Crystal; Symmetry; System; Theory; Remark; Result
YTi2N3; I4/mmm; +2% biaxial strain in the (001) plane; PET-OMat-S (machine-learned potential); -; "ΔE vs. the undeformed cell 11.88 meV per atom; direction-averaged in-plane stress σip (positive for tension) 7.960 GPa"
NbNi2Al8; Immm; +3% biaxial strain in the (100) plane; PBEsol; -; "ΔE vs. the undeformed cell 14.56 meV per atom; direction-averaged in-plane stress σip (positive for tension) 5.141 GPa"
PtZn2Ge; P63/mmc; +3% biaxial strain in the (0001) plane, other dimensions held; PET-OMat-S (machine-learned potential); -; "ΔE vs. the undeformed cell 23.64 meV per atom; direction-averaged in-plane stress σip (positive for tension) 6.965 GPa"
PdNi3Au3In3; P3m1; -2.4% biaxial strain in the (0001) plane, other dimensions held; r²SCAN; doubtful; ΔE vs. the undeformed cell 19.75 meV per atom
In5GaAlN7; R3m; -0.5% uniaxial strain along [0001]; PET-MAD-S 1.6 (machine-learned potential); -; "ΔE vs. the undeformed cell 0.341 meV per atom; uniaxial stress (tension positive) -1.902 GPa"
MoWCo4Ni2; Cmmm; -1.2% biaxial strain in the (010) plane; EAM (force field); doubtful: it relaxed to a cell whose proportions differ from the given one's by over 8%; "ΔE vs. the undeformed cell 1.984 meV per atom; direction-averaged in-plane stress σip (positive for tension) -2.349 GPa"
B20 CrSi; -; +3% biaxial strain in the (111) plane; PBEsol; -; "ΔE vs. the undeformed cell 26.70 meV per atom; direction-averaged in-plane stress σip (positive for tension) 11.42 GPa"
Sr3SiO; Imma; +1% biaxial strain in the (100) plane, other dimensions held; PET-OMat-S+D3(BJ) (machine-learned potential); -; "ΔE vs. the undeformed cell 2.009 meV per atom; direction-averaged in-plane stress σip (positive for tension) 1.224 GPa"
Fe5CoNi2; I4/mmm; -1% biaxial strain in the (001) plane; PBEsol; doubtful; ΔE vs. the undeformed cell 2.179 meV per atom
Cu2HgSnSSe3; Cm; -1% uniaxial strain along [001]; vdW-DF-cx; -; "ΔE vs. the undeformed cell 0.359 meV per atom; uniaxial stress (tension positive) -0.468 GPa"
In2Ga4Te5Se; Cm; -1.5% biaxial strain in the (010) plane; PET-MAD-S 1.6+D3(BJ) (machine-learned potential); -; "ΔE vs. the undeformed cell 2.462 meV per atom; direction-averaged in-plane stress σip (positive for tension) -0.856 GPa"
InGa4AlP6; Pmm2; +3% uniaxial strain along [001]; GFN1-xTB (tight binding); -; "ΔE vs. the undeformed cell 4.428 meV per atom; uniaxial stress (tension positive) 2.140 GPa"
Ta3W2Mo3; Pmmm; +2% biaxial strain in the (001) plane, other dimensions held; EAM (force field); -; "ΔE vs. the undeformed cell 21.84 meV per atom; direction-averaged in-plane stress σip (positive for tension) 10.11 GPa"
LaFe4Al8; I4/mmm; -2.25% biaxial strain in the (001) plane; SevenNet-l3i5 (machine-learned potential); -; "ΔE vs. the undeformed cell 10.76 meV per atom; direction-averaged in-plane stress σip (positive for tension) -5.013 GPa"
N-Nb2O5; -; -1.2% biaxial strain in the (001) plane; PET-MAD-S 1.6 (machine-learned potential); -; "ΔE vs. the undeformed cell 4.522 meV per atom; direction-averaged in-plane stress σip (positive for tension) -4.319 GPa"
h-BN; P63/mmc; -3.6% uniaxial strain along [1-100]; GFN1-xTB (tight binding); -; "ΔE vs. the undeformed cell 30.11 meV per atom; uniaxial stress (tension positive) -29.32 GPa"